Calculated properties

When monoclinic RbSc$_5$Se$_8$ in C2/m is calculated with r2SCAN+rVV10 shifted to the HSE06 gap, the n(0) is 2.65, the high-frequency relative permittivity is 7.04, the real refractive index (589 nm) is 3.01, the long-wavelength refractive-index anisotropy is 0.125, the Δn at 589 nm is 0.219 and the direct absorption edge (α = 1 μm⁻¹) is 2.31 eV.